single gas-phase pair of neutral S and Rh atoms, lowest-lying state found, rV(r)/(Z_1Z_2) in atomic units
functional: scalar-relativistic r2SCAN
remark: not checked against measurements
screening function (2 Å apart): -0.000748

single gas-phase pair of neutral Cr and Ge atoms, lowest-lying state found, rV(r)/(Z_1Z_2) in atomic units
functional: scalar-relativistic r2SCAN
remark: not checked against measurements
screening function (2 Å apart): -0.000126
screening function (2.2 Å apart): -0.000255

single gas-phase pair of neutral Kr and Hf atoms, lowest-lying state found, rV(r)/(Z_1Z_2) in atomic units
functional: scalar-relativistic r2SCAN
remark: not checked against measurements
screening function (0.8 Å apart): 0.0115
screening function (0.9 Å apart): 0.00809
screening function (1 Å apart): 0.00576

an isolated pair of neutral Fe and Ga atoms, lowest electronic state found, the interaction energy over the bare nuclei's repulsion
functional: scalar-relativistic r2SCAN
remark: not checked against measurements
screening function (2 Å apart): -0.000189
screening function (2.2 Å apart): -0.000340